Simulation summary

According to optB88-vdW//r2SCAN+rVV10, dicarbonyl(methylcyclopentadienyl)(nitrosyl)molybdenum adsorbed on a full inhibitor layer of acetic acid (bound by AcOH + NH2* → C2H3O2* + NH3; 4.3 per nm²) on a-Si₃N₄ surface bearing 4.3 NH₂ groups and 4.3 NH groups per nm² (1.16 nm² supercell) (remark: not checked against measurements; one patch of a glass that a learned potential made; the slab has a lower form) has a molecular adsorption energy (negative if bound) of -1.07 eV.
According to transition-state theory on HSE06-D3(BJ)//r2SCAN+rVV10, the etch step (*Ge)GeCl3 → *GeCl + GeCl2(g) (GeCl2 leaving; once the site has reacted with 2 Cl2) on Si₀.₅Ge₀.₅(100)-(2×1), with one Cl on each dimer atom (initial bond lengths of one Ge at the site: Ge–Cl 2.17, 2.17 and 2.18 Å, Ge–Ge 2.57 Å, 1.22 nm² surface cell) (remark: r2SCAN+rVV10 missed its lab check on barriers; a lower path may exist; includes the strain of a crowded layer; one random arrangement of the alloy) has a log10 of the rate constant of crossing the barrier in s⁻¹ (25 °C) of 4.0, a log10 of the rate constant of crossing the barrier in s⁻¹ (250 °C) of 8.0 and a log10 of the rate constant of crossing the barrier in s⁻¹ (600 °C) of 10.1.